Calculations on Bi2 Sn3 Te6 [C2/m, #12] with r²SCAN+rVV10 yield a magnetization M of 0.00 μB per atom.

With r²SCANh, we obtain for Bi2 Ca1 O4 [C2/c, #15] a magnetization M of 0.00 μB per atom.

Calculations on LaRu2Al2B [P4/mmm] with r²SCAN yield a magnetization M of 0.00 μB per atom.

With r²SCAN, we obtain for Ti8O5N3F8 [Pmmm] a magnetization M of 0.00 μB per atom.

Calculations on As6 Zn1 [Cm, #8] with HSE yield a magnetization M of 0.00 μB per atom.

With r²SCAN+rVV10, we obtain for As2 K1 P1 Zn4 [R-3m, #166] a magnetization M of 0.00 μB per atom.

With r²SCAN, we obtain for Al2 Ca1 O4 [I-4, #82] a magnetization M of 0.00 μB per atom.

With r²SCAN, we obtain for N2 Th1 [I4/mmm, #139] a magnetization M of 0.00 μB per atom.

Calculations on GdTiNbO6 [Pna21] with r²SCAN (remark: the magnetic order is undecided) yield a magnetization M of 0.00 μB per atom.

Calculations on Lu2 O12 W3 [P-421m, #113] with r²SCANh yield a magnetization M of 0.00 μB per atom.

With r²SCAN, we obtain for S1 Ta1 [P-6m2, #187] a magnetization M of 0.00 μB per atom.

With HSE, we obtain for Cl4 Cs1 Ga2 Li1 S2 [P31, #144] a magnetization M of 0.00 μB per atom.

Calculations on KMgHF2 [P4/mmm] with r²SCAN+rVV10 yield a magnetization M of 0.00 μB per atom.

Calculations on Pd9 Sb9 Ti7 [C2, #5] with GGA-PBEsol yield a magnetization M of 0.00 μB per atom.

Calculations on BaPd2O3 [Cmmm] with r²SCAN yield a magnetization M of 0.00 μB per atom.

With r²SCAN, we obtain for B1 N1 Sc3 [P-3m1, #164] (remark: the magnetic order is undecided) a magnetization M of 0.15 μB per atom.

With HSE, we obtain for O5 Sn2 Zn1 [Cmcm, #63] a magnetization M of 0.00 μB per atom.

Calculations on LaSbSiO6 [P-31c] with r²SCAN yield a magnetization M of 0.00 μB per atom.

With r²SCAN+rVV10, we obtain for As1 Cd2 I1 [Pmn21, #31] a magnetization M of 0.00 μB per atom.

With HSE06+D3, we obtain for Mg1 Na2 Si1 [P63/mmc, #194] a magnetization M of 0.00 μB per atom.

Calculations on NaLaThRuAsO2Te [P4/nmm] with r²SCAN yield a magnetization M of 0.00 μB per atom.

Calculations on Hf1 Sb1 Ta1 W1 [Cmcm, #63] with r²SCAN+rVV10 yield a magnetization M of 0.00 μB per atom.

With r²SCAN+rVV10, we obtain for Bi1 Cl4 Li1 [I41/a, #88] a magnetization M of 0.00 μB per atom.

With r²SCAN+U, we obtain for O1 V1 [P63/mmc, #194] a magnetization M of 0.00 μB per atom.

Calculations on As2 Cd3 Ga2 P2 S4 Si2 [P2, #3] with r²SCAN yield a magnetization M of 0.00 μB per atom.

Calculations on Nb3 O6 Y1 [R32, #155] with r²SCAN yield a magnetization M of 0.00 μB per atom.

Calculations on Se4 Tl2 Zn3 [P2/c, #13] with r²SCAN yield a magnetization M of 0.00 μB per atom.

With r²SCAN+U, we obtain for Ag3 Cu1 O6 [P1, #1] a magnetization M of 0.00 μB per atom.

With r²SCAN+U, we obtain for Cu1 O2 Rb3 [P21/c, #14] a magnetization M of 0.00 μB per atom.

With r²SCAN, we obtain for In2 S3 [R3m, #160] a magnetization M of 0.00 μB per atom.

With r²SCAN, we obtain for RbH [P63/mmc] a magnetization M of 0.00 μB per atom.

Calculations on Cd(ClO4)2 [P-3m1] with optB86b-vdW yield a magnetization M of 0.00 μB per atom.